MnP-type nickel monosilicide(001) slab, film 8.3 angstroms in thickness by r2SCAN → density of states within about 0.2 eV of the Fermi energy 0.466 states/eV per atom